Zn6S4TeSe (R3), Al substituting for Zn (next to 3 S and 1 Te), 1 in 12 by GGA-PBEsol -> ΔE_sub 1.01 eV
Li3Bi (P63/mmc) by GGA-PBEsol -> lattice parameter a 4.764 Å, c-axis lattice parameter 8.466 Å
PtNiSi2 (Pmn21), (100) slab, 7.0 Å thin film by r2SCAN meta-GGA -> work function Φ 4.93 eV
PtPdSi2 (Pmn21), Au substitutional on Pd, on 1 of 8 sublattice sites by SCAN (remark: doubtful: it includes the strain energy of another functional's geometry) -> ΔE_sub 1.63 eV